Calculated properties

Li7TaO6 (No. 146), +1% biaxial strain in the (10-10) plane, other dimensions held | r2SCAN-L (remark: doubtful) | electron effective mass m*: 2.68 mₑ
Mg2HfZrN4 (No. 10) | rev-vdW-DF2 (remark: doubtful) | electron effective mass m*: 0.36 mₑ
ytterbium oxysulfide (No. 164), at 6 GPa | DFT-PBEsol | electron effective mass m*: 0.63 mₑ
BeZn2Se2Te (No. 156) | GLLB-SC | electron effective mass m*: 0.15 mₑ